Simulation summary

compound & space group & method & result \\
\hline
RbTlSnTe2 & C2/m & r2SCAN+rVV10 & nearest neighbours (Sn–Te) 2.81 Å; nearest neighbours (Tl–Te) 3.24 Å; nearest neighbours (Rb–Te) 3.58 Å \\
RbK2As & Fm-3m & r2SCAN+rVV10 & nearest neighbours (K–As) 3.49 Å; nearest neighbours (Rb–K) 3.49 Å \\
CsK2CeF6 & R3 & r2SCAN+U & nearest neighbours (Ce–F) 2.31 Å; nearest neighbours (K–F) 2.58 Å; nearest neighbours (Cs–F) 2.89 Å \\
CsRbHI3 & Cmcm & r2SCAN+rVV10 & nearest neighbours (H–I) 1.92 Å; nearest neighbours (Rb–I) 3.46 Å; nearest neighbours (Cs–I) 3.67 Å \\
ErCo9Si2 & I41/amd & r²SCAN & nearest neighbours (Co–Co) 2.31 Å; nearest neighbours (Co–Si) 2.34 Å; nearest neighbours (Er–Co) 3.03 Å \\
V4NiGa & Cmmm & r²SCAN & nearest neighbours (Ni–Ga) 2.51 Å; nearest neighbours (V–V) 2.51 Å \\
HfPd7 & I4/mmm & r²SCAN & nearest neighbours (Hf–Pd) 2.78 Å; nearest neighbours (Pd–Pd) 2.78 Å \\
CuTeCl6 & C2 & r2SCAN+rVV10 & nearest neighbours (Cu–Cl) 2.20 Å; nearest neighbours (Te–Cl) 2.36 Å \\
CuAl(SO4)2 & C2/m & r²SCAN & nearest neighbours (S–O) 1.46 Å; nearest neighbours (Al–O) 1.86 Å; nearest neighbours (Cu–O) 1.86 Å \\
CsLa(SeO3)2 & C2/c & r²SCAN & nearest neighbours (Se–O) 1.69 Å; nearest neighbours (La–O) 2.48 Å; nearest neighbours (Cs–O) 2.98 Å \\
Ra2PI & R-3m & r2SCAN+rVV10 & nearest neighbours (Ra–P) 3.29 Å; nearest neighbours (Ra–I) 3.79 Å \\
Zr2NbRu5B2 & P4/mbm & r²SCAN & nearest neighbours (Ru–B) 2.22 Å; nearest neighbours (Nb–Ru) 2.66 Å; nearest neighbours (Zr–B) 2.72 Å \\
V4SiC2P & P-6m2 & r²SCAN & nearest neighbours (V–C) 2.04 Å; nearest neighbours (V–P) 2.40 Å; nearest neighbours (V–Si) 2.53 Å \\
Ru2RhGa3 & Cmmm & r²SCAN & nearest neighbours (Ru–Ga) 2.57 Å; nearest neighbours (Rh–Ga) 2.60 Å \\
BaSrIn2 & Pmm2 & r²SCAN & nearest neighbours (In–In) 3.47 Å; nearest neighbours (Sr–In) 3.47 Å; nearest neighbours (Ba–In) 3.56 Å \\
BaMg2Hf2O7 & I4/mmm & r²SCAN & nearest neighbours (Hf–O) 2.06 Å; nearest neighbours (Mg–O) 2.09 Å; nearest neighbours (Ba–O) 2.94 Å \\